| Crystal | Symmetry | Case | Functional | Remark | Result |
|---|---|---|---|---|---|
| ZB gallium(III) arsenide | - | C atom occupying an As lattice site next to a Ga vacancy, total spin moment of 2 μB in the -2 charge state and 1 μB in the -3 charge state | r2SCAN + one-dimensional multiphonon theory with HSE06 coupling | the pair isn't bound at some charges; other routes probably dominate; such values missed their lab check badly, and real capture can be far faster | direct multiphonon-emission cross section for conduction-band electron capture at 300 K, q = -2 3.1e-20 cm² |
| bare (-111) surface of monoclinic HfO<sub>2</sub> | - | C atom (bonded to 3 H and N; C-N 1.45 Å; one of 9 alike) of intact adsorbed Ta(NMe2)5, surface coverage 0.76 nm⁻² | HSE06 ΔSCF on r2SCAN+rVV10 geometries | not checked against measurements; partly dissociated, with a bond stretched by over 18% | core-level C 1s binding-energy shift relative to C bonded to 3 H and N in gaseous Ta(NMe2)5 0.13 eV |
| gaseous AsHBr | - | name: bromohydridoarsenic | binary-encounter-Bethe (BEB) theory on G0W0 levels//ωB97X-D3(BJ) | not checked against measurements | electron-impact total ionization cross section (TICS) at 10 eV 0.135 Å²; electron-impact total ionization cross section (TICS) at 12 eV 0.729 Å²; electron-impact total ionization cross section (TICS) at 15 eV 2.41 Å²; electron-impact total ionization cross section (TICS) at 20 eV 4.72 Å²; electron-impact total ionization cross section (TICS) at 30 eV 7.46 Å²; electron-impact total ionization cross section (TICS) at 50 eV 9.02 Å² |
| clean p(2×2)-reconstructed Si<sub>0.5</sub>Ge<sub>0.5</sub>(100) surface with asymmetric dimers | - | surface Ge atom (bonded to 3 Si, and to Hf of the adsorbate; 0.2 Å below the adsorbate-free surface's top heavy atom) beside reacted HfCp(NMe2)3 (split into C9H17HfN2 (on Ge) and C2H6N (on Si)), surface coverage 0.82 nm⁻² | HSE06 ΔSCF on r2SCAN+rVV10 geometries | its lab check passed, but had no case like this; one random arrangement of the alloy; a 3p hole stands in for the 3d one; other products may be lower | Ge 3d5/2 binding energy (referenced to the vacuum level of the adsorbate-free surface, calibrated to one measured line) 33.60 eV; Ge 3d5/2 chemical shift referenced to the substrate's own Ge 3d5/2 line -0.34 eV |
| amorphous oxide of In and Zn in the atomic ratio 2:1 | - | O atom (bonded to 3 In and 1 Zn at 2.11 to 2.27 Å), pristine, quenched model 5 | LAK on r2SCAN geometries | such values missed their lab check; a learned potential made the glass | electric quadrupole coupling constant C_Q of the O-17 nucleus 3.10 MHz |
| beta-gallium(III) oxide | C2/m, monoclinic | F atom occupying an O lattice site next to a Ga vacancy, Ga site with 4 O neighbours at a mean 1.84 Å and O site with 3 Ga neighbours at a mean 1.91 Å, magnetic moment 2 μ_B at q = 0 and 1 μ_B at q = -1 | DFT (r2SCAN) | from an extrapolated curve; such barriers missed their lab check, and real ones can be far lower | classical electron-capture energy barrier from the crossing of the configuration-coordinate curves, initial charge 0 0.62 eV; Marcus-theory energy barrier to electron capture, initial charge 0 0.78 eV |
| interstitial H in the near-interface region of the Al<sub>2</sub>SiO<sub>5</sub>/GaN(0001) system | - | 2.4 Å into the GaN from interface 2, the N face, (000-1), of GaN against Al2SiO5, bonded to 1 Ga + 1 N at charge +1, bonded to 2 Ga at charge -1, Fermi level at the VBM of GaN, against H2 molecules | hybrid DFT (HSE06) | one site in one model; not checked against measurements | formation energy, charge state +1 -1.68 eV; formation energy, charge state 0 2.94 eV; formation energy, charge state -1 4.82 eV |
| amorphous In-Ga-Zn-O (In:Ga:Zn = 2:3:1) | - | In atom (with a share of the trapped electrons; neighbours O at 2.17, 2.17, 2.18 and 2.34 Å; nearest metal In at 2.80 Å; 4.26 Å from the defect) at an O vacancy holding one H (charge -1; as H on metal; the missing O was bonded to 3 In and 1 Ga; nearest metals Ga at 2.0 Å, In at 2.3 Å, In at 2.3 Å, In at 2.4 Å and Ga at 2.8 Å) | r2SCAN ΔSCF | not checked against measurements; a learned potential made the glass; it may ionize in a larger cell; metals trap two of the electrons, and in HSE06 such forms are almost never as stable as charge +1; includes a lasting rearrangement of the glass; without the cell's charged background, about 0.2 eV higher per unit of positive charge | In 3d core-level shift (CLS) from the mean In binding energy in the pristine film -0.63 eV |
| polar orthorhombic (Pca21) HfO2 with Sc on 3.12% of the cation sites and V on 3.12% of the cation sites | - | stress-free, one quasi-random Hf30ScVO64 cell, uniform polarization reversal through the tetragonal structure | DFT-LDA | the same calculation in r2SCAN+rVV10 missed its lab check; real films switch at far lower fields | E<sub>c</sub>,int from the path's maximum slope, forward direction 16.3 MV/cm; intrinsic switching field from the maximum slope of the energy path, backward 15.9 MV/cm |
| methyl-terminated OSG (SiCOH) with Me/Si = 1.0 (Si<sub>22</sub>C<sub>22</sub>O<sub>33</sub>H<sub>66</sub> cell) | - | reaction Si-CH3 + HBr → Si-Br + CH4 of one molecule with one Si-CH3 bond, one representative site, d(Si–C) = 1.84 Å, attacked Si bound to 3 O + 1 C, leaving C to 3 H + 1 Si, ∠Si–C–X = 109°, 112°, 112° | PBE0-D3(BJ) on r2SCAN+rVV10 geometries | the same calculation in r2SCAN+rVV10 missed its lab check on reaction energies; the glass is a bond-switching model | overall reaction energy from the separated molecule and glass to the reacted glass and gaseous by-product (negative if exothermic) -1.00 eV |
| O vacancy close to the Al<sub>0.25</sub>Ga<sub>0.75</sub>N(0001)/Al<sub>2</sub>O<sub>3</sub> interface | - | 4.8 Å into the amorphous Al2O3 from interface 1, the Ga face, (0001), of Al0.25Ga0.75N against Al2O3, total charge 0, reaction: the O vacancy + H2 → 2 H on its cations | DFT (r2SCAN) | one path at one site in one model; the products have a lower arrangement; not checked against measurements | reverse energy barrier 2.09 eV; ΔE = E<sub>final</sub> − E<sub>initial</sub> -1.37 eV |
| dissociation of adsorbed CH<sub>3</sub>CH<sub>2</sub>I into adsorbed C<sub>2</sub>H<sub>5</sub> and I on I-precovered Ru(0001) (4.9 I atoms per nm²) | - | supercell area of 1.02 nm² | rev-vdW-DF2 | further bonds break past the saddle | breaking C-I bond distance at the TS 2.80 Å; abs(ν<sub>imag</sub>) at the TS, rigid slab 57 cm^-1; q<sub>ads</sub>(TS), net Bader charge -0.08 e; ΔZPE‡ (forward) -0.13 eV |
| reactant complex of the gas-phase ligand exchange Ni(acac)2 + AlI3 → Ni(acac)I + Al(acac)I2 | - | triplet; acac: acetylacetonate | PBE0-D3(BJ)//ωB97X-D3(BJ) | not checked against measurements; a ground state's spin is unsure | 298 K enthalpy referenced to the isolated reactants -126.4 kJ/mol |
| N<sub>2</sub>O* → NO* + N* step on Mo(110) with a PhCH3 precoverage of 1.1 nm⁻² | - | supercell area of 1.75 nm² | rev-vdW-DF2 | this method missed its lab check on clean surfaces' barriers; the clean surface's cell may differ in width; the clean surface's value is doubtful; the top lies below the separated reactants or products | change in apparent activation energy relative to the clean surface, both measured from the gas phase -0.04 eV |
| an extra Rh atom in amorphous Ta2O5 | - | charge 0, mean over cells | DFT (r2SCAN) | a learned potential made the glass | Rh Bader charge, transition-state configuration of migration 0.36 e; transition-state total magnetic moment for migration 1 μ_B; distance from Rh to its nearest atom at the transition state of migration 2.08 Å; strain energy of the amorphous host at the migration saddle point 0.80 eV |
| C | Fd-3m | Ca on C's site, neutral | DFT (r2SCAN) | rough, as its electronic state depends on the k-points | off-centre shift of calcium relative to the lattice site 0.46 Å |